DFT results

Within PBEsol+DMFT, AgAuCs2S4Ti (C222, #21) (under 1 GPa) is found to have a largest lasting moment of a d shell in the paramagnet of 0.000 μB and a largest instantaneous moment of a d shell of 1.497 μB.